Calculated properties

Nb3Mo5 [Im-3m] was studied in PET-OMAD-S (machine-learned potential), where its formation energy equals -0.09 eV per atom.
Cu$_{3}$AgGe$_{4}$P$_{4}$S$_{4}$ [R3m, No. 160] was studied in PET-MAD-S 1.6 (machine-learned potential), where its formation energy equals -0.26 eV per atom.